Simulation summary

Within r2SCAN, a (11-20) slab of FrLuSe2 (film thickness ~8 Å, plane indexed on the ordered lattice, Tl replacing the outermost Fr atoms) is found to have an ionization potential of 5.18 eV.
Within PBEsol, the BaNiO3 (11-20) surface (space group #186) (5.6 Å thick layer) is found to have an ionization potential of 4.44 eV.
Within PBEsol, the Ba4Bi2S (110) surface (space group #12) (8.9 Å thick layer) is found to have an ionization potential of 2.91 eV.
Within rVV10, a free-standing 2D crystal of InGa5Te4S2 (space group #8) (1-layer-thick film) (remark: doubtful) is found to have an ionization potential of 5.50 eV.
Within optB86b-vdW, neutral hafnium on the zirconium site (HfZr) in a sheet of Hf3Zr2Se10 (30-atom host supercell) is found to have an ionization potential of 5.61 eV.
Within HSE06, the (001) surface of Y2OS2 (space group P21/c) (6.7 Å film) is found to have an ionization potential of 6.63 eV.
Within PBEsol, the La2OS2 (010) surface (space group #36) (7.6 Å thick layer) is found to have an ionization potential of 4.78 eV.
Within optPBE-vdW, the Cd3ZnSTe3 (11-20) surface (space group #160) (4.4 Å thick layer) is found to have an ionization potential of 5.68 eV.